First-principles data

MnFeCo3Ni3 in P-4m2, -3% biaxial strain in the (001) plane; MEAM (force field); mean atomic volume 11 Å³ per atom
trigonal YSc2N3 in P-3m1, no. 164; DFT-PBEsol; heat of formation -2.0 eV/atom
tetragonal ordered Ga0.8Al0.2As in I-4, no. 82; DFT-PBEsol; mass per unit volume 4.969 g/cc; nearest-neighbor distance averaged over all atoms 2.453 Å; lattice parameter a 8.959 Å; lattice parameter c 5.666 Å; As-site bond length averaged over the 4 nearest neighbours 2.454 Å
tetragonal ordered LiTa0.5Nb0.5O3 in P4/m, no. 83; DFT-PBE; heat of formation -2.5 eV/atom
hexagonal InTe (indium(II) telluride) in P-6m2, no. 187, biaxially strained by +1.5% in the (0001) plane; PBE+D3(BJ); ΔE vs. the undeformed cell 2.283 meV/atom; average in-plane stress (σ_xx + σ_yy)/2 (tensile > 0) 0.727 GPa
trigonal ordered In0.5Ga0.5Se0.75Te0.25 in P3m1, no. 156; PET-MAD-S 1.6+D3(BJ) (machine-learned potential); heat of formation -0.6 eV/atom
NbWCo4 in P-6m2, +1.2% shear strain between [0001] and [1-100]; SevenNet-l3i5 (machine-learned potential); ΔE vs. the undeformed cell 0.315 meV/atom; shearing stress 0.682 GPa
Ag (metallic silver); MS2; average band velocity magnitude at E_F 14.24 10⁵ m/s